## Co4LuYb (I-4m2, #119)
DFT-PBEsol results
remark: doubtful
density of states within about 0.4 eV of the Fermi level: 1.936 states/eV per atom
spin polarisation near the Fermi level: -54.49 %
energy of mixing from YbCo2 and LuCo2 in the Fd-3m structure: 3.187 meV/atom

## IrSrGe3 (Fmm2, #42)
DFT (r2SCAN) results
density of states within about 0.4 eV of the Fermi level: 0.356 states/eV per atom

## ordered Ba0.5Sr0.5Au2AgZn2 (C2/m, #12), at 3 GPa
hybrid DFT (HSE06) results
density of states within about 0.4 eV of the Fermi level: 0.300 states/eV per atom

## Ir2TiHfY (F222, #22)
DFT (r2SCAN) results
density of states within about 0.4 eV of the Fermi level: 0.812 states/eV per atom
highest zone-centre vibration of the computed cell: 284.6 cm⁻¹
energy of mixing from YTi2Ir2 and YHf2Ir2 in the I4/mmm structure: 22.09 meV/atom

## Ba4Pt4ZnCd3 (Imm2)
DFT-PBEsol results
density of states within about 0.4 eV of the Fermi level: 0.452 states/eV per atom
highest zone-centre vibration of the computed cell: 169.0 cm⁻¹
energy of mixing from BaPtZn and BaPtCd in the P63/mmc structure: 4.546 meV/atom

## Mo3TaSe7Te (P3m1, #156), at 4.5 GPa
DFT (LDA) results
density of states within about 0.4 eV of the Fermi level: 0.238 states/eV per atom

## Zn3RuCa2 (R-3m, #166)
DFT-PBEsol results
density of states within about 0.4 eV of the Fermi level: 0.507 states/eV per atom

## CaAuAs (Amm2)
r2SCAN+SOC results
density of states within about 0.4 eV of the Fermi level: 0.219 states/eV per atom